Computed values

Within r²SCAN, CaPd4Al8 (I4/mmm) is found to have an energy width ΔE of the hyperbolic window of 0.00 eV and an average imaginary part of the interband relative permittivity (800–2500 nm) of 39.

Within r²SCAN, palladium tin telluride (Pd4SnTe) (Cmcm) is found to have an energy width ΔE of the hyperbolic window of 0.00 eV and an average imaginary part of the interband relative permittivity (800–2500 nm) of 52.

Within r²SCAN, calcium platinum gold silicide (Ca2Pt4AuSi3) (P-4m2) is found to have an energy width ΔE of the hyperbolic window of 0.00 eV and an average imaginary part of the interband relative permittivity (800–2500 nm) of 33.

Within r²SCAN, the Sr-Ca-Mg compound Sr3Ca2Mg (Cmmm) is found to have an energy width ΔE of the hyperbolic window of 0.00 eV and an average imaginary part of the interband relative permittivity (800–2500 nm) of 26.

Within r²SCAN, MnAl (Pnma) is found to have an energy width ΔE of the hyperbolic window of 0.00 eV and an average imaginary part of the interband relative permittivity (800–2500 nm) of 26.

the Ce-Ir compound CeIr3 (R-3m) was studied in r²SCAN, where its energy width ΔE of the hyperbolic window equals 0.00 eV and its average imaginary part of the interband relative permittivity (800–2500 nm) equals 72.

Within r²SCAN, lanthanum rhodium copper phosphide (La2Rh3CuP4) (P-4m2) is found to have an energy width ΔE of the hyperbolic window of 0.00 eV and an average imaginary part of the interband relative permittivity (800–2500 nm) of 30.

La3AgZn3 (Imm2) was studied in r²SCAN, where its energy width ΔE of the hyperbolic window equals 0.00 eV and its average imaginary part of the interband relative permittivity (800–2500 nm) equals 51.

SrAuInGa2 (Imm2) was studied in r²SCAN, where its energy width ΔE of the hyperbolic window equals 0.00 eV and its average imaginary part of the interband relative permittivity (800–2500 nm) equals 23.

the Zr-Pd-Pt-Al compound Zr2PdPtAl2 (P-6m2) was studied in r²SCAN, where its energy width ΔE of the hyperbolic window equals 0.00 eV and its average imaginary part of the interband relative permittivity (800–2500 nm) equals 33.

the Mg-Ir-Sn compound Mg2Ir3Sn (Cmmm) was studied in r²SCAN, where its energy width ΔE of the hyperbolic window equals 0.00 eV and its average imaginary part of the interband relative permittivity (800–2500 nm) equals 19.

Y6P3Se2S (C2/m) was studied in r²SCAN, where its energy width ΔE of the hyperbolic window equals 0.00 eV and its average imaginary part of the interband relative permittivity (800–2500 nm) equals 3.6.